optPBE-vdW run on Ge12PbSn3 in P3m1, #156, uniaxial strain ε = -1% along [11-20] (remark: doubtful: the cell's symmetry or starting geometry may have kept it from a lower structure) finished: energy relative to the unstrained cell = 0.379 meV/atom, uniaxial stress, positive in tension = -0.562 GPa
MACE-MPA-0 (machine-learned potential) run on Mo2NbSi2V3 in Pmm2, #25, uniaxial strain ε = +1.5% along [010] finished: energy relative to the unstrained cell = 3.292 meV/atom, uniaxial stress, positive in tension = 4.801 GPa
GAM run on InGaAl3Sb5 in Cm, +1.6% biaxial strain in the (001) plane finished: energy relative to the unstrained cell = 3.520 meV/atom, mean in-plane stress, positive in tension = 1.135 GPa
DFT-r2SCAN run on hexagonal InGaO3 in P63/mmc, +1.5% shear strain between [1-100] and [0001] finished: energy relative to the unstrained cell = 0.808 meV/atom, shear stress = 1.498 GPa